ωB97M-V/SMD//B3LYP-D4 predicts that the third transition state in the aqueous cleavage of the Ge-Ge bond of Ge(GeH3)(OH)F-GeH3 (a cluster model of germanium) by water (3 further explicit waters, in pure water, associative path; at this point: H transfer) has an IAO partial charge of the central Ge of 1.39 e and an intrinsic atomic orbital (IAO) charge of the departing germanium of -0.16 e.